At the EAM (force field) level, Co3Cu (space group I4/mmm) shows a volume of 11.3 Å³ per atom.
According to r2SCAN, Cu₂ZnBr₄ (space group I4̄2m) has a volume of 25.4 Å³ per atom.
At the PBEsol level, Pt₂NiZn (space group Cmmm) shows a volume of 13.3 Å³ per atom.
At the HSE06 level, Hg₂Zn₄S₅Se (space group R3m) shows a volume of 22.4 Å³ per atom.
At the r²SCAN+D4 level, Zn2PN3 (space group Cmc21) shows a volume of 10.3 Å³ per atom.
At the rMS-RPBEl level, Sr₂AgAs (space group R3̄m) shows a volume of 36.2 Å³ per atom.
At the HSE06 level, CaCu4In (space group F-43m) (+1.5% uniaxial strain along [001]) shows a volume of 16.2 Å³ per atom.
At the PBEsol level, MgPdNiIn (space group F4̄3m) shows a volume of 15.3 Å³ per atom.
According to HSE12, W3Zn2CdGe6 (space group Fmmm) has a volume of 15.9 Å³ per atom.
According to HSE06, Ca2ScC3 (space group Immm) has a volume of 17.0 Å³ per atom.
At the PBEsol level, MnGa (space group Pm3̄m) shows a volume of 12.3 Å³ per atom.
At the r2SCAN level, Ga₂PSb (space group R3m) (under uniaxial strain of -1.2% in the [0001] direction) shows a volume of 24.2 Å³ per atom.